{"compound": "B2 Fe1 Mo2", "space_group": "#127", "system": "Ga_B defect, substituted fraction x = 1/12", "method": "HSE06", "remark": "doubtful: it includes the strain energy of another functional's geometry", "substitution energy E_sub [eV]": 2.66}
{"compound": "Nb4CoAs", "space_group": "P4/mcc", "method": "SevenNet-l3i5 (machine-learned potential)", "V/N [A^3/atom]": 16.7}